gaseous GeCl3(NEt2) was studied in PBE0-D3(BJ), where its minimum Ge-Cl distance from the central atom to a ligand equals 2.125 Å, its maximum Ge-Cl distance between the central atom and its ligands equals 2.147 Å, its Ge-L bond length (L bound through N) equals 1.794 Å, its partial charge on the central Ge from IAO population analysis equals 1.10 e and its QTAIM charge on the central Ge equals 2.03 e.